DFT results

- amorphous phase of InGaZnO4 (270 K/ps quench), O atom (neighbours Ga at 1.87 Å (which has 4 O), Ga at 1.88 Å (4 O), In at 2.20 Å (6 O)), pristine, quenched model 2: HSE06 ΔSCF on r²SCAN geometries (remark: not checked against measurements; a learned potential made the glass) O 1s core-level binding energy shift relative to the O average in the defect-free film 0.19 eV